Simulation summary

Co on the Sc sublattice at the Σ5 (210)[001] symmetric tilt GB of Cu3Au-type Al₃Sc, on the Sc site under the strongest compression, 1 solute/1.12 nm² by DFT (r2SCAN) (remark: not checked against measurements; the solute relaxes over 1 Å off that site) => segregation energy E_seg (zero: solute substituting in bulk Al₃Sc, negative: bound) -1.09 eV